DFT results

GGA-PBE run on ordered RuCl1.5Br1.5 [Amm2] (remark: doubtful) finished: density of states within about 0.4 eV of the Fermi energy = 0.623 states/eV per atom
GGA-PBEsol run on Pd2Ni2SiGe3 [Pm], arsenic-on-silicon substitution (AsSi), 1 out of 4 finished: density of states within about 0.4 eV of the Fermi energy = 0.342 states/eV per atom
GGA-PBE run on CoNi3Si8 [C2/m] finished: density of states within about 0.4 eV of the Fermi energy = 0.227 states/eV per atom
r²SCAN run on palladium diselenide (PdSe2) [Pbca], neutral antisite selenium on the palladium sublattice (SePd), supercell of 24 atoms finished: density of states within about 0.4 eV of the Fermi energy = 0.523 states/eV per atom
GGA-PBEsol run on Ca3ZnCu2O6 [P2/m], nitrogen-on-oxygen substitution (NO) (site 3 of 4), x_N = 16.7% finished: density of states within about 0.4 eV of the Fermi energy = 0.339 states/eV per atom
SCAN run on alpha-stannous oxide [P4/nmm], neutral tin vacancy defect (VSn), supercell of 32 atoms finished: density of states within about 0.4 eV of the Fermi energy = 0.110 states/eV per atom
r²SCAN run on WMo2 [P-3m1], chromium-on-tungsten substitution (CrW), x_Cr = 11.1% finished: density of states within about 0.4 eV of the Fermi energy = 0.577 states/eV per atom
GGA-PBEsol run on BaSn5 [P6/mmm] finished: density of states within about 0.4 eV of the Fermi energy = 0.488 states/eV per atom
GGA-PBE run on Ta2Nb4C3 [Cm], tin-on-tantalum substitution (SnTa) (site 2 of 2), 1 out of 6 finished: density of states within about 0.4 eV of the Fermi energy = 0.400 states/eV per atom
LDA (VWN) run on ZrTiAl2Sb2 [F222], arsenic-on-antimony substitution (AsSb), x_As = 25% finished: density of states within about 0.4 eV of the Fermi energy = 0.476 states/eV per atom
DFT-LDA run on TiSTe [P3m1], neutral antisite tellurium on the sulfur sublattice (TeS), supercell of 27 atoms finished: density of states within about 0.4 eV of the Fermi energy = 0.456 states/eV per atom
DFT-LDA run on rock-salt ZrN [Fm-3m], neutral N interstitial, 32-atom cell finished: density of states within about 0.4 eV of the Fermi energy = 0.329 states/eV per atom
GGA-PBEsol run on BaSrZrRuO6 [Pmmm] (remark: doubtful) finished: density of states within about 0.4 eV of the Fermi energy = 0.372 states/eV per atom, maximum atom-resolved spin moment = 0.547 Bohr magnetons
optB88-vdW run on TaWSe4 [P-6m2], Nb substituting for Ta, 1 in 4 finished: density of states within about 0.4 eV of the Fermi energy = 0.358 states/eV per atom
GGA-PBE run on Cr2Tl [I4/mmm], neutral antisite thallium on the chromium sublattice (TlCr), supercell of 27 atoms finished: density of states within about 0.4 eV of the Fermi energy = 0.917 states/eV per atom
GFN1-xTB (tight binding) run on NbWSe4 [P-6m2], neutral niobium vacancy defect (VNb), supercell of 24 atoms finished: density of states within about 0.4 eV of the Fermi energy = 0.576 states/eV per atom
r²SCAN+D3(BJ)-ATM run on SnPtSSe3 [P3m1], phosphorus-on-selenium substitution (PSe) (site 1 of 3), 1 out of 12 finished: density of states within about 0.4 eV of the Fermi energy = 0.187 states/eV per atom
PBE+rVV10L run on Ti2AuCuSi4 [P-4m2] finished: density of states within about 0.4 eV of the Fermi energy = 0.449 states/eV per atom
PBE+D3(BJ) run on Hf3Zr4TaS16 [P3m1] finished: density of states within about 0.4 eV of the Fermi energy = 0.132 states/eV per atom, E_mix (ref. HfZrS4 and ZrTaS4, both P-3m1) = 5.880 meV per atom
DFT-LDA run on Ta2W3Mo2 [Fmm2], niobium-on-tungsten substitution (NbW) (next to 4 Mo and 4 W), x_Nb = 16.7% finished: density of states within about 0.4 eV of the Fermi energy = 0.557 states/eV per atom
DFT-LDA run on TaMoS4 [P-6m2], antimony-on-tantalum substitution (SbTa), x_Sb = 8.33% finished: density of states within about 0.4 eV of the Fermi energy = 0.253 states/eV per atom
GGA-PBE run on NbSSe, bismuth-on-niobium substitution (BiNb) in a sheet, x_Bi = 8.33% finished: density of states within about 0.4 eV of the Fermi energy = 0.564 states/eV per atom
GGA-PBE run on Si3C2Ge [Imm2] finished: density of states within about 0.4 eV of the Fermi energy = 0.131 states/eV per atom
GGA-PBEsol run on fcc elemental silver, substitutional manganese (MnAg), 1 out of 27 (remark: doubtful: the k-mesh, or the interpolation on it, may be too coarse) finished: density of states within about 0.4 eV of the Fermi energy = 0.306 states/eV per atom, spin polarisation near the Fermi level = -7.13 %